| Compound | Space group | Method | Largest principal effective mass of holes [m_0] | Energy separation between the highest and second-highest valence bands at the VBM k-point [eV] | Smallest vertical gap to the next band up among states near the conduction band edge [eV] | Smallest separation ΔE_min to the next band for near-edge hole states [eV] |
|---|---|---|---|---|---|---|
| Ga2MgGeO6 | R3, No. 146 | DFT-r2SCAN | 2.89 | 0.24 | 3.75 | 0.06 |
| MnLiNaSe2 | P3m1, No. 156 | DFT-r2SCAN | 3.61 | 0.24 | 0.05 | 0.04 |